DFT results

Within rev-vdW-DF2, solid La(C8H17N2)3 (C8H17N2 has SMILES CC[N-]C(C)=NC(C)(C)C) (hypothetical molecular crystal built by substitution into the Gd analogue's structure, P21/c, 4 f.u. per primitive cell) is found to have a mean La-N bond length of 2.530 Å, a shortest intermolecular H-H contact of 2.07 Å, a shortest intermolecular C-H contact of 2.82 Å and a shortest intermolecular N-H contact of 2.84 Å.